Computed values

formula  space group  case  functional  me* [m₀]
Sc₂BiSbSe₆  Cm  -  r2SCAN+rVV10+SOC  0.47
Cs₄Ca₄AsPSb₂  Aem2  under 3 GPa  r²SCAN  0.48